First-principles data

PBEsol on HSE06 geometries run on wurtzite ZnO [P6_3mc], (V_Zn + H_i) complex, charge +1, spin 1, about Cs symmetry, nucleus: Zn with 4 O at 1.94 to 2.01 Å, 2.01 Å from the atom with the most spin, mean of 2 alike, the lower in isotropic coupling's size of 2 such finished: quadrupole coupling constant of ⁶⁷Zn = 10.9 MHz, ∫(ρ↑ − ρ↓) dV over the atom's Voronoi cell = 0.017 electrons